## bare rutile TiO2(110), surface O atom (bonded to 2 Ti, and to In of the adsorbate; level with the adsorbate-free surface's top heavy atom; one of 2 alike) beside the adsorbed product of the step InMe3 → InMe2* + Me*, coverage 0.87 per nm²
r2SCAN+rVV10 results
remark: the product may have lower forms
shortest O-Ti bond distance: 1.87 Å
longest O–Ti bond: 1.96 Å
r(O_surf–In_ads): 2.24 Å

## TiN(111) slab capped by a complete O plane in place of the next N plane, with one O–H bond per three capping O atoms, surface O atom (bonded to 3 Ti; accepting an H bond from N; 0.1 Å below the adsorbate-free surface's top heavy atom) beside reacted HfCp(NMe2)3 (turned into C11H24HfN3 (with H from the slab, with no bond to the surface)), coverage 0.62 per nm²
r2SCAN+rVV10 results
remark: an idealized termination; other products may be lower
shortest O-Ti bond distance: 1.98 Å
longest O–Ti bond: 2.00 Å
H-to-acceptor distance in the hydrogen bond received from nitrogen: 2.16 Å